Computed values

r²SCAN+rVV10 run on In (101)/Ta2O5 (110) (B-type pentoxide structure) interface (remark: this method failed a lab check: a work of adhesion's change between two substrates) finished: reversible work per unit area to separate the interface into two free surfaces = 0.700 J m-2, work of adhesion W_ad (at most 2γ_metal) = 0.702 J m-2, wetting angle θ = 68.9 deg
r²SCAN+rVV10 run on Sb(0001) on HfO2(100) (polar orthorhombic hafnia structure) (remark: this method failed a lab check: a work of adhesion's change between two substrates) finished: reversible work per unit area to separate the interface into two free surfaces = 0.420 J m-2, work of adhesion W_ad (at most 2γ_metal) = 0.416 J m-2, wetting angle θ = 67.3 deg
r²SCAN+rVV10 run on film of K2PtCl6 (110) (Fm-3m) on InSb (110) (F-43m) finished: work per unit area to separate the interface into two free surfaces = 0.229 J m-2, minimum distance across the interface d_min = 2.77 Å, potential step due to the interface dipole = 0.498 eV
r²SCAN+rVV10 with HSE06 band edges run on SrZn2As2 (0001) (P-3m1) on top of CaCd2As2 (0001) (P-3m1), fit 3 finished: valence band offset of the film with respect to the substrate = 0.0592 eV, conduction band offset of the film with respect to the substrate = 0.242 eV